Simulation summary

crystal & symmetry & case & method & result \\
\hline
Ga3AlAsSb3 & P3m1 & -3% uniaxial strain along [11-20], other dimensions held & HSE06 hybrid DFT & E(ε) − E(0) 8.690 meV atom⁻¹; uniaxial normal stress (compression negative) -3.476 GPa \\
Br$_2$CaSr & R-3m, rhombohedral & +3% axial strain in the [1-100] direction & PET-OMat-S (machine-learned potential) & E(ε) − E(0) 1.914 meV atom⁻¹; uniaxial normal stress (compression negative) 0.487 GPa \\
CdP$_2$Si & I-42d, tetragonal & biaxial ε$_∥$ = +1%, (100) plane & SevenNet-l3i5 (machine-learned potential) & E(ε) − E(0) 1.125 meV atom⁻¹; average in-plane stress (tensile positive) 0.821 GPa \\
InN$_2$Sc & R3m, rhombohedral & -0.75% axial strain in the [0001] direction & vdW-DF-cx & E(ε) − E(0) 0.433 meV atom⁻¹; uniaxial normal stress (compression negative) -1.235 GPa \\
GeSi$_7$ & Pmm2, orthorhombic & +3% strain along the [001] axis, no transverse cell relaxation & r2SCAN meta-GGA & E(ε) − E(0) 9.071 meV atom⁻¹; uniaxial normal stress (compression negative) 4.748 GPa \\
In4GaAs3Sb2 & R3m & +0.5% biaxial strain in the (11-20) plane & r2SCAN meta-GGA & E(ε) − E(0) 0.380 meV atom⁻¹; average in-plane stress (tensile positive) 0.434 GPa \\
Al$_2$Ru & Fddd, orthorhombic & biaxial ε$_∥$ = +1%, (100) plane & r2SCAN+SOC & E(ε) − E(0) 3.457 meV atom⁻¹; average in-plane stress (tensile positive) 3.951 GPa \\
SiSn & P63mc & -1.5% biaxial strain in the (0001) plane, other dimensions held & MACE-MPA-0 (machine-learned potential) & E(ε) − E(0) 6.422 meV atom⁻¹; average in-plane stress (tensile positive) -2.627 GPa \\
B5N3PAs & Imm2 & +3% biaxial strain in the (100) plane & r2SCAN meta-GGA & E(ε) − E(0) 27.14 meV atom⁻¹; average in-plane stress (tensile positive) 16.79 GPa \\
MgO$_2$ & Pa-3, cubic & -1.5% (001) biaxial strain, out-of-plane dimension fixed & optB88-vdW & E(ε) − E(0) 3.881 meV atom⁻¹; average in-plane stress (tensile positive) -5.106 GPa \\
A15 W & - & -0.5% axial strain in the [110] direction & EAM (force field) & E(ε) − E(0) 0.236 meV atom⁻¹; uniaxial normal stress (compression negative) -1.008 GPa \\
AlAs$_3$Ga$_3$P & Amm2, orthorhombic & biaxial ε$_∥$ = +1.5%, (001) plane & PET-OMAD-S+D3(BJ) (machine-learned potential) & E(ε) − E(0) 3.030 meV atom⁻¹; average in-plane stress (tensile positive) 1.488 GPa \\
S$_3$SeSn$_2$ & P-1, triclinic & biaxial ε$_∥$ = +1.6%, (100) plane & r2SCAN+D3(BJ) & E(ε) − E(0) 5.621 meV atom⁻¹; average in-plane stress (tensile positive) 2.263 GPa \\
AgAlS2 & P3m1 & -1% biaxial strain in the (10-10) plane & GGA-PBEsol & E(ε) − E(0) 2.080 meV atom⁻¹; average in-plane stress (tensile positive) -1.812 GPa \\
AuRu$_2$Y$_3$ & P4/mmm, tetragonal & +3% strain along the [100] axis, no transverse cell relaxation & PET-OMAD-S (machine-learned potential) & E(ε) − E(0) 9.395 meV atom⁻¹; uniaxial normal stress (compression negative) 4.908 GPa \\
Zn2Cd3SSe4 & Imm2 & +0.75% biaxial strain in the (001) plane & Stillinger-Weber (force field) & E(ε) − E(0) 0.880 meV atom⁻¹; average in-plane stress (tensile positive) 0.744 GPa \\
GaOPS$_3$ & P1, triclinic & -1.2% axial strain in the [001] direction & r2SCAN meta-GGA & E(ε) − E(0) 0.307 meV atom⁻¹; uniaxial normal stress (compression negative) -0.387 GPa \\
Ag$_5$BrI$_4$ & I4/mmm, tetragonal & biaxial ε$_∥$ = -2%, (110) plane & AM05 & E(ε) − E(0) 5.772 meV atom⁻¹; average in-plane stress (tensile positive) -1.842 GPa \\
Al$_3$Ga$_3$InP$_4$Sb$_3$ & Cm, monoclinic & biaxial ε$_∥$ = -1.5%, (001) plane & SevenNet-0+D3(BJ) (machine-learned potential) & E(ε) − E(0) 2.914 meV atom⁻¹; average in-plane stress (tensile positive) -1.301 GPa \\
PoSe$_4$Te & P2/m, monoclinic & [100], [010] shear strain component = +1.8% & rVV10 & E(ε) − E(0) 0.700 meV atom⁻¹; shear stress σ$_s$ 0.423 GPa \\
AlGaP$_2$ & P-4m2, tetragonal & -2.4% (110) biaxial strain, out-of-plane dimension fixed & r2SCAN meta-GGA & E(ε) − E(0) 16.38 meV atom⁻¹; average in-plane stress (tensile positive) -5.488 GPa \\
Ga9NAs8 & P31m & +0.8% biaxial strain in the (10-10) plane & GFN1-xTB (tight binding) & E(ε) − E(0) 1.027 meV atom⁻¹; average in-plane stress (tensile positive) 0.915 GPa \\
AsGaInP & P-4m2, tetragonal & +1.5% axial strain in the [001] direction & r2SCAN-L & E(ε) − E(0) 1.956 meV atom⁻¹; uniaxial normal stress (compression negative) 1.186 GPa \\
Cd$_2$S$_2$Se$_3$Zn$_3$ & Imm2, orthorhombic & biaxial ε$_∥$ = +0.5%, (001) plane & CHGNet 0.3.0+D3(BJ) (machine-learned potential) & E(ε) − E(0) 0.162 meV atom⁻¹; average in-plane stress (tensile positive) 0.222 GPa \\